MoO₃(010) [Pc, no. 7], top layer O, then a half layer of O and O | r2SCAN+rVV10 | outward relaxation of surface O atoms relative to the slab center: -0.31 Å